According to r²SCAN+rVV10, the band of the rock of CH3 bonded to N (mixed with the antisymmetric deformation of CH3 bonded to N; the highest in wavenumber of 3 such; 3 modes per cell) at the reacting site after the step Mg-O-H* + Hf(NMe2)4 → Mg-O-Hf(NMe2)3* + HNMe2 (earlier: MgCp2 binds at O-H and loses Cp as CpH, then H2O replaces the grafted group's Cp with OH, releasing CpH) on α-cristobalite SiO2(101) with 4.9 single silanols per nm² (1.6 nm² cell) (remark: not checked against measurements; the product may have lower forms) has a per-cell infrared absorption intensity for light polarized normal to the surface of 22 km/mol.